r2SCAN run on cubic iridium nickel silicide (IrNiSi) in F4̄3m, (110) surface plane, 11.5 Å thin film finished: DOS within ~0.2 eV of E_F = 0.549 states/eV per atom
HSEsol run on tetragonal intermetallic Mg₄NbPd₅ in P4/mmm finished: DOS within ~0.2 eV of E_F = 0.313 states/eV per atom
r2SCAN run on hexagonal Laves phase ZrV₂(101̄0) slab, 8.9 Å thin film finished: DOS within ~0.2 eV of E_F = 1.411 states/eV per atom
PBEsol run on ZrNb2Mo2, (001) film, about 9 Å thick (on the ordered crystal's own axes) finished: DOS within ~0.2 eV of E_F = 1.148 states/eV per atom
BEEF-vdW run on hexagonal scandium zirconium tin carbide (ScZrSnC) in P6̄m2 finished: DOS within ~0.2 eV of E_F = 0.352 states/eV per atom
r2SCAN+rVV10 run on orthorhombic zirconium nickel germanide (ZrNiGe) in Pnma, (010) surface plane, 7.7 Å thin film finished: DOS within ~0.2 eV of E_F = 0.774 states/eV per atom
HISS run on monoclinic intermetallic FePd₂Ni₆(001) slab in C2/m, 10.8 Å thin film (remark: doubtful: the run may have ended in a false, metastable or unconverged electronic or spin state) finished: DOS within ~0.2 eV of E_F = 0.169 states/eV per atom, spin polarisation near the Fermi level = 29.85 %, largest local magnetic moment (spin contribution) = 3.429 μ_B
HSE06 run on trigonal intermetallic Ta₄W₂Mo₃(101̄0) slab in P3̄m1, 3.9 Å thin film finished: DOS within ~0.2 eV of E_F = 0.703 states/eV per atom
WC run on tetragonal intermetallic Mg₅Sc₃ in I4/mmm finished: DOS within ~0.2 eV of E_F = 0.925 states/eV per atom
rVV10 run on FePt2 in I4/mmm, (101) surface, 13.2 Å film finished: DOS within ~0.2 eV of E_F = 0.841 states/eV per atom, spin polarisation near the Fermi level = -19.81 %, largest local magnetic moment (spin contribution) = 3.019 μ_B
HSEsol run on monoclinic intermetallic Ta₂Mo(100) slab in C2/m, 16.0 Å thin film finished: DOS within ~0.2 eV of E_F = 0.783 states/eV per atom
HSE06 run on hexagonal scandium gold silicide (ScAuSi) in P6̄m2, (112̄0) surface plane, 4.2 Å thin film finished: DOS within ~0.2 eV of E_F = 0.506 states/eV per atom
HISS run on monoclinic intermetallic Ca₂ZnGa₆(110) slab in C2/m, 10.1 Å thin film finished: DOS within ~0.2 eV of E_F = 0.280 states/eV per atom
LDA run on nickel hafnium arsenide (NiHfAs₂), (001) thin film, ca. 13 Å thick, in the ordered crystal's own setting, outermost As sites occupied by P finished: DOS within ~0.2 eV of E_F = 0.526 states/eV per atom
HSE06 run on hexagonal zirconium palladium selenide (Zr₆PdSe₂) in P6̄2m finished: DOS within ~0.2 eV of E_F = 0.393 states/eV per atom
r2SCAN run on cubic intermetallic HfRhCuZn(110) slab in F4̄3m, 10.9 Å thin film finished: DOS within ~0.2 eV of E_F = 0.645 states/eV per atom
r2SCAN+SOC run on hexagonal zirconium molybdenum boride (Zr₂MoB₆) in P6/mmm finished: DOS within ~0.2 eV of E_F = 0.383 states/eV per atom
PBEsol run on monoclinic yttrium copper silicide (Y₃Cu₄Si₂) in C2/m, (001) surface plane, 15.3 Å thin film (remark: doubtful: the cells may differ in a second way, such as a distortion that only some of them made, so their differences needn't come from the stated change) finished: DOS within ~0.2 eV of E_F = 0.493 states/eV per atom
optB88-vdW run on tetragonal intermetallic Pt₅PdCu₄(110) slab in P4/mmm, 7.7 Å thin film (remark: doubtful) finished: DOS within ~0.2 eV of E_F = 1.086 states/eV per atom
AM05 run on tetragonal intermetallic Sc₃AuAl₂ in P4/mmm finished: DOS within ~0.2 eV of E_F = 0.754 states/eV per atom
PBEsol run on rutile IrO₂ finished: DOS within ~0.2 eV of E_F = 0.474 states/eV per atom
MS-PBEl run on rhombohedral intermetallic LaRhCuZn in R3m finished: DOS within ~0.2 eV of E_F = 0.491 states/eV per atom, mean Fermi speed = 4.263 10⁵ m/s
HSE06 run on tetragonal intermetallic CaPdAuAg(100) slab in I4̄m2, 4.2 Å thin film finished: DOS within ~0.2 eV of E_F = 0.256 states/eV per atom
r2SCAN run on As1 Te2, (0001) thin film, thickness ≈ 11 Å, S substituted for the outermost Te (remark: doubtful) finished: DOS within ~0.2 eV of E_F = 0.549 states/eV per atom